Sc₂Ge₂Se₂S₃ (P3m1, no. 156) by LDA (remark: doubtful: the cell and its end members may not have kept one structure) → mixing enthalpy with respect to P3̄m1 Sc₂Ge₂Se₅ and P3̄m1 Sc₂Ge₂S₅ 10.98 meV/atom